According to DFT-HSE06, an O vacancy with 2 N in place of 2 O beside it near the interface of orthorhombic HfO2(100) on amorphous SiO2 (orthorhombic HfO2 side, distance to interface 1 = 0.3 Å) (remark: one site in one model; a metastable level; the defect moves or rebonds away from this site; includes a wider rearrangement of the stack; this method missed its lab check) has a transition level above valence band of orthorhombic HfO2 (+2/+1) of 1.85 eV, a transition level above valence band of orthorhombic HfO2 (+1/0) of 1.70 eV, a transition level above valence band of orthorhombic HfO2 (0/-1) of 5.84 eV and a transition level above valence band of orthorhombic HfO2 (-1/-2) of 4.65 eV.